Calculated properties

[r2SCAN+rVV10] perovskite-type SrTiO3 incorporating 2 H in the interstices and 1 vacancy on the Sr sublattice per 8 formula units, lowest arrangement found, stress-free, space group Pm (remark: not checked against measurements): ECN of Ti = 5.5, largest deviation of Ti from its ideal lattice site = 0.17 Å, largest deviation of O from its ideal lattice site = 0.43 Å, average H bond length = 0.967 Å, minimum first-shell bond length R_min of H = 0.967 Å, ECN of H = 1
[r2SCAN+rVV10] monoclinic (P21/c) Hf0.5Zr0.5O2 with Ti on 6.25% of the cation sites, clamped to the polar phase's (111) plane at +1% biaxial strain, in its own lowest orientation, one quasi-random Hf15Zr15Ti2O64 cell: effective coordination number (ECN) of Ti = 6.1, average bond length of Ti = 2.021 Å, effective coordination number (ECN) of Hf = 6.7, average bond length of Hf = 2.120 Å, effective coordination number (ECN) of Zr = 6.7, average bond length of Zr = 2.130 Å
[r2SCAN+rVV10] (Be, Ta) co-doped rutile TiO2 with 1 Be and 2 Ta on Ti sites in 16 formula units, lowest arrangement found, stress-free, space group Cm (remark: not checked against measurements; the rutile cell is partly reconstructed; the rutile cell can't hold a distortion that may lower it): ECN of Ti = 5.8, largest deviation of Ti from its ideal lattice site = 0.16 Å, average Ta bond length = 1.963 Å, minimum first-shell bond length R_min of Ta = 1.867 Å, ECN of Ta = 5.6, largest deviation of Ta from its ideal lattice site = 0.20 Å
[r2SCAN+rVV10] rutile-phase TiO2 containing 2 Al in place of Ti and 1 vacant O site per 16 formula units, lowest arrangement found, (110) film strained 50% of the way to the lattice of IrO2, space group Cm (remark: not checked against measurements; the rutile cell can't hold a distortion that may lower it; for one orientation of the dopants): ECN of Ti = 5.4, largest deviation of Ti from its ideal lattice site = 0.42 Å, largest deviation of O from its ideal lattice site = 0.19 Å
[r2SCAN+rVV10] anatase TiO2 with 1 Zn for Ti and 2 Ta for Ti in 8 formula units, lowest arrangement found, stress-free, space group Cm (remark: not checked against measurements): ECN of Ti = 5.9, largest deviation of Ti from its ideal lattice site = 0.08 Å, average Zn bond length = 2.045 Å, minimum first-shell bond length R_min of Zn = 1.983 Å, ECN of Zn = 5.5, largest deviation of Zn from its ideal lattice site = 0.06 Å
[r2SCAN+rVV10] rutile-type TiO2 with 4 substitutional In on the Ti sublattice and 2 vacancies on the O sublattice per 8-formula-unit cell, lowest arrangement found, stress-free, space group Imma (remark: not checked against measurements; the rutile cell is probably only metastable): ECN of Ti = 4.5, largest deviation of Ti from its ideal lattice site = 0.22 Å, largest deviation of O from its ideal lattice site = 0.28 Å
[r2SCAN+rVV10] dual cation-doped m-Hf0.5Zr0.5O2 (P21/c) with Al on 12.5% and Ti on 6.25% of cation sites and charge-compensating vacancies on 3.12% of O sites, stress-free, one quasi-random Hf13Zr13Al4Ti2O62 cell: effective coordination number (ECN) of Ti = 5.5, average bond length of Ti = 1.964 Å, effective coordination number (ECN) of O = 3.2, average bond length of O = 2.075 Å
[r2SCAN+rVV10] vacancy-compensated antipolar Pbca-Hf0.5Zr0.5O2 (12.5 cation% Gd, 6.25 cation% Ti, 3.12% of O sites vacant), stress-free, one quasi-random Hf13Zr13Gd4Ti2O62 cell: effective coordination number (ECN) of Ti = 5.2, average bond length of Ti = 1.938 Å, effective coordination number (ECN) of O = 3.3, average bond length of O = 2.127 Å
[r2SCAN+rVV10] perovskite polymorph of SrTiO3, (110) film clamped to the lattice of LaNiO3, space group Imm2 (remark: not checked against measurements): ECN of Ti = 6, largest deviation of Ti from its ideal lattice site = 0.02 Å, largest deviation of O from its ideal lattice site = 0.22 Å